Within HSE, Ni<sub>2</sub>S<sub>3</sub> (nickel(III) sulfide) in R-3, #148 is found to have a computed electronic band gap of 0.00 eV.
ZrVSb in I4/mmm, #139 was studied in HISS+SOC, where its computed electronic band gap equals 0.00 eV.
Ta<sub>2</sub>NbRu<sub>3</sub> in P4/mmm, #123 (at 5 gigapascals) was studied in r²SCAN, where its a equals 3.047 Å, its c equals 10.10 Å, its density equals 13.43 g/cm3, its nearest-neighbor distance averaged over all atoms equals 2.681 Å, its minimum first-shell distance around Ru equals 2.626 Å and its longest center-to-vertex distance in the Ru coordination polyhedron equals 3.176 Å.
Within r²SCAN, CdSr<sub>2</sub>O<sub>3</sub> in C2/m, #12 is found to have a ΔE relative to the Immm configuration of 5.538 meV atom⁻¹.
Within mBJ, Na<sub>2</sub>Li<sub>2</sub>TiS<sub>2</sub>O<sub>2</sub> in C2/m, #12 (at 16 gigapascals) is found to have an optical transition energy (median) of 5.349 eV.
In3P2As in Immm was studied in SevenNet-l3i5 (machine-learned potential), where its cell volume per atom equals 22.2 A^3/atom.
Nb<sub>2</sub>VNi in Ama2, #40 was studied in rev-vdW-DF2, where its near-Fermi-level density of states (DOS, window half-width ≈ 0.2 eV) equals 1.372 states/eV per atom.
Within LDA, NbRu in P4/nmm, #129 (remark: doubtful) is found to have a ⟨v<sub>F</sub>⟩ of 2.651 10⁵ m/s.
SnSi<sub>5</sub>N<sub>8</sub> in Pm, #6 was studied in PET-OMat-S (machine-learned potential), where its Debye temperature derived from elastic moduli equals 705.5 K.
AuAlSe2 in I-42d was studied in mTASK, where its hole conductivity effective mass (directional harmonic mean) equals 0.465 m_0.
PbTi<sub>2</sub>ZrO<sub>6</sub> in Fm-3m, #225 (at 8 gigapascals) was studied in WC (remark: doubtful), where its near-Fermi-level density of states (DOS, window half-width ≈ 0.2 eV) equals 0.407 states/eV per atom and its maximum spin magnetic moment on a single atom equals 0.883 μB.
Within r²SCAN, InGa<sub>2</sub>AlP<sub>4</sub> in I-4, #82 is found to have an incompressibility of 84 GPa.